According to r²SCAN+rVV10, SrTiO₃(001) (tetragonal, SrO-terminated), bare before adsorption of 0.8 HF per nm² (1.21 nm² cell) has a mean Bader charge before modification of surface Sr bonded to 1 F of the added atoms of 1.61 e, a mean Bader charge of surface Sr bonded to 1 added F, after modification of 1.64 e, an avg. Sr-O back bond length, surface before modification, intact bonds, surface Sr with 1 added F of 2.680 Å and a mean d(Sr–O) of intact back bonds, post-modification, surface Sr with 1 added F of 2.778 Å.
At the r²SCAN+rVV10 level, I/Ge(100), coverage 4.7 I nm⁻², adsorbed on the clean p(2×2) buckled-dimer reconstruction (1.28 nm² cell) shows a mean Bader charge before modification of surface Ge bonded to 1 I of the added atoms of 0.07 e, a mean Bader charge of surface Ge bonded to 1 added I, after modification of 0.27 e, an avg. Ge-Ge back bond length, surface before modification, intact bonds, surface Ge with 1 added I of 2.500 Å and an average length of the unbroken Ge–Ge back bonds after surface modification, for surface Ge atoms with 1 added I attached of 2.480 Å.
At the r²SCAN+rVV10 level, GaN(10-10):OH,H (one OH per top Ga, one H per top N) + 4.1 HCl nm⁻² (0.99 nm² cell) (remark: a rebuilt layer, which a real surface needn't reach) shows a mean Bader charge before modification of surface O bonded to 1 H of the added atoms of -1.26 e and a mean Bader charge of surface O bonded to 1 added H, after modification of -1.24 e.